Calculated properties

1. hexagonal NiS, (11-20) facet, 5.1 Å film: PBEsol mean distance to the nearest neighbour 2.215 Å, distance between the film's outermost nuclei 3.425 Å, shortest distance between two atoms 2.196 Å
2. WTiO4 (tungsten titanium oxide) (Pmn21, orthorhombic), (100) facet, 4.3 Å film: r²SCAN mean distance to the nearest neighbour 1.838 Å, distance between the film's outermost nuclei 4.800 Å, shortest distance between two atoms 1.731 Å
3. AgP2BiSe6 (R-3, rhombohedral), isolated sheet, 1 layer: r2SCAN+D3(BJ) mean distance to the nearest neighbour 2.328 Å, height between the outermost atoms 3.587 Å, lattice constant a 6.666 Å
4. O3-CrKS2, (11-20) facet, 7.2 Å film: r²SCAN mean distance to the nearest neighbour 2.532 Å, distance between the film's outermost nuclei 6.440 Å, shortest distance between two atoms 2.278 Å
5. TaSe2 (tantalum selenide) (C2/m, monoclinic), isolated sheet, 1 layer: PBE+D3(BJ) mean distance to the nearest neighbour 2.566 Å, height between the outermost atoms 3.460 Å, lattice constant a 3.448 Å, lattice constant b 18.02 Å
6. ordered NiGe0.5Si0.5 (Pmc21, orthorhombic), (010) facet, 5.7 Å film: PBE mean distance to the nearest neighbour 2.284 Å, distance between the film's outermost nuclei 4.197 Å, shortest distance between two atoms 2.241 Å
7. VSiC2 (P3m1, trigonal), (11-20) facet, 7.8 Å film: PBEsol mean distance to the nearest neighbour 1.854 Å, distance between the film's outermost nuclei 6.418 Å, shortest distance between two atoms 1.790 Å
8. Sb2S3 (Pnma, orthorhombic), isolated sheet, 3 layers: PBE+D3(BJ) mean distance to the nearest neighbour 2.533 Å, height between the outermost atoms 16.03 Å, mean spacing of the layers 5.612 Å
9. MnPd2Li intermetallic (Fm-3m, cubic), (110) facet, 6.4 Å film: PBEsol mean distance to the nearest neighbour 2.555 Å, distance between the film's outermost nuclei 4.894 Å, shortest distance between two atoms 2.497 Å
10. HfVO4 (hafnium vanadium oxide), (110)-oriented slab, about 7 Å thick ({100} on the underlying tetragonal axes), with Se for the outermost O: PBE mean distance to the nearest neighbour 2.045 Å, height between the outermost atoms 8.228 Å, distance from a replaced site to the nearest atom of the rest of the film 2.406 Å
11. Cd2CaC3N6 (C2/m, monoclinic), (010) facet, 5.3 Å film: r²SCAN mean distance to the nearest neighbour 1.481 Å, distance between the film's outermost nuclei 3.606 Å, shortest distance between two atoms 1.222 Å
12. Al6As3SbP2 (Cm, monoclinic), (010) facet, 6.0 Å film: PBEsol mean distance to the nearest neighbour 2.404 Å, distance between the film's outermost nuclei 4.572 Å, shortest distance between two atoms 2.330 Å